Calculations on Y2TeO6 (#121) with MACE-MPA-0 (machine-learned potential) (remark: without LO-TO splitting) yield a top optical phonon of 805 cm⁻¹.